Computed values

## zinc-blende InP in F-43m, interstitial H, in the growth that favours it most, with chemical potentials relative to the elements of -0.71 eV for H
r²SCAN+rVV10 with HSE06 band edges results
remark: not checked against measurements
formation energy with Fermi level at valence band top (charge +1): 0.91 eV
formation energy with Fermi level at valence band top (charge -1): 3.34 eV
formation energy with Fermi level in mid gap: 1.61 eV

## 2H-molybdenum disulfide in #194, lithium on the molybdenum site, with the pure elements as reservoirs
HSE06 results
remark: a lower state may be missing; a hybrid suits this metal reservoir poorly; not checked against measurements
formation energy with Fermi level at valence band top (charge -2): 6.11 eV

## B-tantalum pentoxide, lithium in an interstitial position, in the growth that favours it most, with chemical potentials relative to the elements of -1.94 eV for Li
r²SCAN with HSE06 band edges + a hydrogenic model with r²SCAN's band mass results
remark: a lower state may be missing; not converged with the cell's size; not checked against measurements
formation energy with Fermi level at valence band top (charge 0): 1.01 eV

## zinc-blende GaP in F-43m, Si on Ga's site, in the growth that favours it most, with chemical potentials relative to the elements of -0.25 eV for Si and -0.94 eV for Ga
r²SCAN with HSE06 band edges results
remark: not converged with the cell's size; not checked against measurements
formation energy with Fermi level at valence band top (charge 0): 1.19 eV